Simulation summary

Ba2O6PoZr (space group Fm-3m, #225); r2SCAN with independent particles and HSE06's gap; Abbe value: 22.5; spread in the absorption edge across light polarizations: 0.00 eV; electronic contribution to the relative permittivity at the independent-particle level: 4.74; theoretical maximum solar cell efficiency for a film 500 nm thick: 0.0 %; abs. coeff. (589 nm): 0.00 per μm
Mg6NbO8 (space group Cmmm); r2SCAN with independent particles and G0W0's gap; Abbe value: 29.8; spread in the absorption edge across light polarizations: 1.01 eV; electronic contribution to the relative permittivity at the independent-particle level: 3.38; theoretical maximum solar cell efficiency for a film 500 nm thick: 0.6 %; abs. coeff. (589 nm): 0.00 per μm
O9Zr4 (space group P1, #1); r2SCAN with independent particles and G0W0's gap; Abbe value: 42.8; spread in the absorption edge across light polarizations: 0.25 eV; electronic contribution to the relative permittivity at the independent-particle level: 4.46; theoretical maximum solar cell efficiency for a film 500 nm thick: 0.0 %; abs. coeff. (230 nm): 0.00 per μm
CaO5Th2 (space group P21/c, #14); r2SCAN with independent particles and HSE06's gap; Abbe value: 42.0; spread in the absorption edge across light polarizations: 0.12 eV; electronic contribution to the relative permittivity at the independent-particle level: 4.04; abs. coeff. (589 nm): 0.00 per μm
Dy9F11S8 (space group P63/mmc, #194); r2SCAN+rVV10 with independent particles and HSE06's gap; Abbe value: 21.1; spread in the absorption edge across light polarizations: 0.02 eV; electronic contribution to the relative permittivity at the independent-particle level: 4.87; theoretical maximum solar cell efficiency for a film 500 nm thick: 1.9 %; abs. coeff. (589 nm): 0.00 per μm
AsBrI6Mg2 (space group P-1, #2); r2SCAN with independent particles and HSE06's gap; Abbe value: 13.2; spread in the absorption edge across light polarizations: 0.12 eV; electronic contribution to the relative permittivity at the independent-particle level: 3.74; theoretical maximum solar cell efficiency for a film 500 nm thick: 1.9 %; abs. coeff. (589 nm): 0.00 per μm
CaMg2P2 (space group P-3m1, #164); r2SCAN with independent particles and G0W0's gap; Abbe value: 11.6; spread in the absorption edge across light polarizations: 0.11 eV; electronic contribution to the relative permittivity at the independent-particle level: 6.48; theoretical maximum solar cell efficiency for a film 500 nm thick: 0.5 %; abs. coeff. (589 nm): 0.00 per μm
B17Ga3N18 (space group Amm2, #38); r2SCAN with independent particles and HSE06's gap; Abbe value: 18.2; spread in the absorption edge across light polarizations: 0.15 eV; electronic contribution to the relative permittivity at the independent-particle level: 2.79; theoretical maximum solar cell efficiency for a film 500 nm thick: 1.3 %; abs. coeff. (589 nm): 0.00 per μm